| Crystal | System | Functional | Remark | Core-level Zn 2p binding-energy shift (relative to its element's mean in the defect-free film) [eV] |
|---|---|---|---|---|
| low-density amorphous InGaZnO4 (5.53 g/cm³) | Zn atom (with a share of the trapped electrons; neighbours O at 1.95 Å; H at 1.67 Å; nearest metal In at 2.56 Å; 1.22 Å from the defect) at an O vacancy holding one H (charge -1; as H on metal; the missing O was bonded to 1 In and 2 Zn; nearest metals Zn at 1.2 Å, In at 1.9 Å, Zn at 2.1 Å, Ga at 3.1 Å and Zn at 3.7 Å) | HSE06 ΔSCF on r2SCAN geometries | not checked against measurements; a learned potential made the glass; metals trap two of the electrons, and in HSE06 such forms are almost never as stable as charge +1; includes a lasting rearrangement of the glass; without the cell's charged background, about 0.2 eV higher per unit of positive charge | 0.64 |